First-principles data

According to r2SCAN + T-matrix and Boltzmann transport, a Cl_i center in zinc blende BAs (N_defect = 1e20 cm^-3, charge state +1, free-carrier scattering omitted) (remark: this method missed its lab check on dopants that give free carriers; rough, as an atom is too loosely held to be harmonic) has a lattice thermal conductivity (T = 300 K, boundary mean free path Λb = 20 nm) of 17.8 W/m-K, a lattice thermal conductivity (T = 300 K, boundary mean free path Λb = 100 nm) of 44.9 W/m-K and a lattice thermal conductivity (T = 300 K, boundary mean free path Λb = 1000 nm) of 85.6 W/m-K. At the r2SCAN+rVV10 level, an adsorbed Sb2 cluster on the basal plane of monolayer 1T-HfS2 (no reaction with the surface) (remark: this method missed its lab check) shows a ΔE(upright or heaped − flat-lying) of 0.08 eV. According to harmonic transition-state theory on RPBE//rev-vdW-DF2, the reaction Ru(CH2CHCHCH2)(PhEt)* → Ru(CH2CHCHCH)(PhEt)* + H* on Ru(10-15) precovered with 1.2 PhEt per nm² (1.69 nm² cell, PhEt: ethylbenzene) (remark: an adsorbate's ring lies on the surface, and has nearly left its metal; may be too fast, as any rise to the separated fragments isn't counted) has a 200 °C forward rate constant, log10(k/s⁻¹) of 9.8, a 300 °C forward rate constant, log10(k/s⁻¹) of 10.3 and a 400 °C forward rate constant, log10(k/s⁻¹) of 10.7. At the RPBE ΔSCF on r2SCAN+rVV10 geometries level, a surface Pd atom (bonded to H and 9 Pd, and to Si of the adsorbate; 0.1 Å above the adsorbate-free surface's top heavy atom; one of 6 alike) beside reacted trisilylamine (split into H6NSi3 (on Pd) and 3 × H (on Pd)) on adsorbate-free Pd(111) (adsorption density 0.95 nm⁻²) (remark: its lab check passed, but had no case like this; other products may be lower) shows a Pd 3d5/2 binding energy (referenced to the Fermi level, calibrated to one measured line) of 335.91 eV and an EB(Pd 3d5/2) − EB(substrate Pd 3d5/2) of 0.83 eV.